Task: estimate the r²SCAN+rVV10 result for a (010)-oriented surface of InGaS$_{2}$ (P2$_{1}$/m) (11.0 Å film).
Answer: E$_{vac}$ − E$_{CBM}$ 3.67 eV

Q: What does DFT (PBEsol) give for TiMo$_{3}$ (Fm$\bar{3}$m)?
A: The mean atomic volume is 15.2 Å³/atom.

Task: estimate the r2SCAN meta-GGA result for a Ga-on-In substitution (GaIn) in Mg$_{3}$Pd$_{4}$In$_{2}$ (P$\bar{3}$m1) (1 in 8).
Answer: cell parameter a 4.508 angstrom, c lattice constant 8.591 angstrom, average distance from the dopant site to its 14 nearest neighbors 2.917 angstrom and relative change in mean atomic volume -1.111 %

Q: What does PET-OMat-S (machine-learned potential) give for a neutral Xe interstitial in Y3Fe4Si4 (I-43m) (33-atom cell, from the pure elements)?
A: The defect formation energy is 8.00 eV.

Task: estimate the AM05 result for an Ag-on-Mg substitution (AgMg) in alpha-PbO2-type MgF$_{2}$ (1 in 8) (remark: doubtful: it includes the strain energy of another functional's geometry).
Answer: substitution energy E$_{sub}$ 8.00 eV

Q: What does TM give for an O-on-P substitution (OP) (site 2 of 2) in Ga$_{4}$NP$_{2}$As (Cm) (1 in 8) (remark: doubtful: it includes the strain energy of another functional's geometry)?
A: The substitution energy E$_{sub}$ is -1.25 eV.

Task: estimate the DFT (PBEsol) result for a neutral Ta-on-Hf antisite defect (TaHf) (3-fold site) in Hf$_{2}$Ta$_{2}$C$_{3}$ (R3m) (28-atom cell) (remark: doubtful: the average over energy may be far from the value at the Fermi level itself, and can even change the other way).
Answer: density of states N(E) averaged over approximately E$_{F}$ ± 0.4 eV 0.421 states/eV per atom

Q: What does PET-OMAD-S (machine-learned potential) give for a S-on-Se substitution (SSe) (site 1 of 4) in Ti$_{2}$NbMoSe$_{8}$ (P1) (1 in 32) (remark: doubtful: it includes the strain energy of another functional's geometry)?
A: The substitution energy E$_{sub}$ is -0.37 eV.

Task: estimate the r2SCAN meta-GGA result for GeO$_{2}$ (C2/m).
Answer: heat of formation -1.77 eV atom⁻¹
When GeO2 (phase not stated) is measured, the formation enthalpy is -538 kJ/mol (298 K).

Task: estimate the r²SCAN+D3(BJ) result for a two-dimensional crystal of Cu$_{2}$Sb$_{2}$S$_{5}$ (C2/m) (1 layer).
Answer: density of states N(E) averaged over approximately E$_{F}$ ± 0.2 eV 0.532 states/eV per atom

Task: estimate the BLYP result for In$_{2}$Ga$_{3}$Al$_{2}$P$_{7}$ (R3m) (remark: doubtful: it includes the strain energy of another functional's geometry).
Answer: heat of formation -0.47 eV atom⁻¹

Q: What does PET-OMat-S (machine-learned potential) give for a (11$\bar{2}$0)-oriented surface of Sc$_{4}$NiCu$_{2}$Ga (R$\bar{3}$m) (9.1 Å film)?
A: The surface energy per unit area is 1.12 J m-2.

Task: estimate the DFT-LDA result for a (110) film of BaCd (about 9 Å thick).
Answer: calculated energy gap 0.00 eV

Task: estimate the r2SCAN meta-GGA result for Pb$_{8}$Se$_{3}$TeS$_{4}$ (Pm).
Answer: lowest photon energy hν with α ≥ 10 μm⁻¹ 1.642 eV, power reflection coefficient at 589 nm 47.58 %, refractive index n (λ = 589 nm) 5.155, imaginary refractive index (589 nm) 1.204, refractive index n (λ = 193 nm) 0.903 and imaginary refractive index (193 nm) 1.483

Task: estimate the r²SCAN+D3(BJ)-ATM result for K$_{2}$AlF$_{6}$ (P$\bar{3}$m1).
Answer: mean atomic volume 13.5 Å³/atom

Q: What does HSE06 hybrid DFT give for a P-on-O substitution (P$_{O}$) (5-fold site) in MgV$_{2}$O$_{6}$ (C2/m) (1 in 36)?
A: The calculated occupied-unoccupied gap is 1.984 eV, the total magnetic moment per cell is 1 μ_B and the maximum spin magnetic moment on a single atom is 0.748 μ_B.